First-principles data

Crystal; Symmetry; System; Functional; Volume per atom [Å³ per atom]
trigonal Ge2InGaTe5; No. 156; biaxial ε_∥ = +1%, (0001) plane; rev-vdW-DF2; 28